DFT results

Within rev-vdW-DF2, solid Fe(CO)5 (molecular crystal, space group C2/c, 2 formula units per primitive cell) is found to have a mean Fe-C bond length of 1.793 Å, a shortest intermolecular O-C contact of 3.22 Å, a shortest intermolecular O-O contact of 3.13 Å, a shortest intermolecular C-C contact of 3.77 Å and a shortest intermolecular Fe-O contact of 3.77 Å.